Simulation summary

We ran r2SCAN meta-GGA on an O atom (bonded to 2 Ga and 1 Zn; 3.38 Å from the defect) at interstitial H (charge -1; as H on metal; nearest metals In at 1.7 Å, Ga at 3.1 Å, Ga at 3.5 Å, Zn at 3.7 Å and Ga at 3.7 Å) in InGaZnO4 (amorphous, low density, 5.24 g/cm³) (remark: not checked against measurements; a learned potential made the glass; usually not the lowest form at this charge; without the cell's charged background, about 0.2 eV higher per unit of positive charge; with the core hole its sign may differ) and found that its initial-state contribution to the O 1s binding energy shift from the average over O atoms in the defect-free film is -0.37 eV and its O 1s BE shift (initial state only, same atom, defective minus pristine) is 0.12 eV.